Computed values

Task: estimate the WC result for a (010) film of Au4HfSc (about 9 Å thick ({100} on the underlying tetragonal axes)).
Answer: WF 3.67 eV

Task: estimate the PBEsol result for the (0001) Co surface (space group R-3m) (6.7 Å film).
Answer: WF 4.79 eV
Measurements on Co (P63/mmc) find a work function of 5.2 eV (single crystal, (0001) face, angle-resolved photoemission).

Task: estimate the vdW-DF-C09 result for the (001) Ag3Au2Pd2 surface (space group C2/m) (12.5 Å film).
Answer: WF 4.36 eV

Q: What does r2SCAN+D3(BJ)-ATM give for the (010) GaCuAu4 surface (space group Cmmm) (10.9 Å film)?
A: The WF is 4.94 eV.

Q: What does HSE06 give for the (010) Mo2P3As surface (space group Cm) (6.3 Å film)?
A: The WF is 4.52 eV.

Task: estimate the HSE06 result for the (0001) Al3Zn4 surface (space group P6_3/m) (6.9 Å film).
Answer: WF 4.14 eV

Task: estimate the vdW-DF-cx result for the (001) surface of TiCu4 (space group Pnma) (19.2 Å film).
Answer: WF 4.61 eV

Task: estimate the PBEsol result for a (110) film of CuCo2Ti3 (about 8 Å thick).
Answer: WF 4.04 eV

Q: What does r²SCAN give for the (110) L21 AlRh2Mn surface (6.3 Å film)?
A: The WF is 4.59 eV.

Q: What does HSE06 give for a (101) film of Rh5Al (about 11 Å thick ({331} on the underlying cubic axes))?
A: The WF is 4.60 eV.

Q: What does mBEEF give for the (101) FeTa5 surface (space group P4/mmm) (12.1 Å film)?
A: The WF is 3.67 eV.

Task: estimate the PBEsol result for the (001) alpha-Bi2Rh surface (6.2 Å film).
Answer: WF 3.86 eV

Q: What does HSEsol give for the (110) Ir5TiSc4 surface (space group P4/mmm) (4.4 Å film)?
A: The WF is 4.05 eV.

Q: What does r²SCAN give for the (11-20) VCaB4 surface (space group P6/mmm) (7.6 Å film)?
A: The WF is 3.38 eV.

Q: What does PBEsol give for the point defect Cl_S in a sheet of VCu2S4 (1 in 16)?
A: The WF is 5.89 eV.

Task: estimate the r²SCAN result for the (0001) WTa3 surface (space group R-3m) (4.7 Å film).
Answer: WF 3.64 eV